Simulation summary

Crystal & Space group & Functional & La-site Vzz [×10²¹ V/m²] & Asymmetry parameter of the electric field gradient at La & La quadrupolar coupling constant CQ (absolute value) [MHz] & Highest La NQR frequency [MHz] & Ta-site Vzz [×10²¹ V/m²] & Asymmetry parameter of the electric field gradient at Ta \\
\hline
hexagonal LaTaGe3 & P63/mmc, No. 194 & DFT-r2SCAN & -0.27 & 0.00 & 1.36 & 0.291 & -17.4 & 0.00 \\